Calculated properties

| formula | space group | system | measured | functional | remark | result |
|---|---|---|---|---|---|---|
| tetragonal HfZr$_{3}$O$_{8}$ | P$\bar{4}$2m, tetragonal | neutral Hf antisite on the Zr site ($\mathrm{Hf_{Zr}}$) (site 2 of 2), 24-atom cell | - | HSE06@PBE | - | computed maximum gap around the Fermi energy 6.223 eV; computed E$_{LUMO}$ − E$_{HOMO}$ 6.223 eV |
| CdZn2Se3 | P3m1 | (11-20) surface, 6.2 Å film | - | DFT (PBE) | - | valence band maximum below the vacuum level 5.70 eV |
| monoclinic MgZnCdO$_{3}$ | Cm, monoclinic | - | - | DFT (PBEsol) | - | bulk modulus B 121 GPa |
| alpha-WP$_{2}$ | - | - | - | DFT (PBEsol) | - | electronic DOS in a window of about ±0.4 eV centered on the Fermi energy 0.302 states/eV per atom |
| ilmenite-type MnNiO$_{3}$ | - | - | ordered moment = 2.2 μB (for Mn, neutron diffraction) | PW91 | not the ground state | largest atomic spin magnetic moment 2.864 μB |
| cubic Hg$_{4}$Se$_{3}$S | P$\bar{4}$3m, cubic | - | - | Stillinger-Weber (force field) | - | highest Γ-point phonon frequency of the simulation cell 328.8 cm-1; ΔH$_{mix}$ relative to HgS (F$\bar{4}$3m) and HgSe (F$\bar{4}$3m) 2.590 meV/atom |
| orthorhombic HfZrTiN$_{3}$ | Imm2, orthorhombic | (010) face, 9.0 Å film | - | DFT (PBE) | - | surface energy σ 1.39 J m⁻² |
| diamond cubic Si | Fd-3m | (110) surface, 17.4 Å film, hydrogen-capped | bulk Si (Fd-3m): smallest direct gap = 3.48 eV | hybrid DFT (HSE06) | - | computed lowest direct band-gap energy E$_{dir}$ 1.508 eV |